## an O vacancy with added F near the interface of SiO2 on Si0.75Ge0.25(001) strained to Si, 0.4 Å into the amorphous SiO2 from interface 1
r²SCAN results
remark: one site in one model; shallow levels aren't counted; its depth differs with its charge
stable charge with the Fermi level at the VBM of Si0.75Ge0.25: 1 e
stable charge with the Fermi level at the CBM of Si0.75Ge0.25: 0.00 e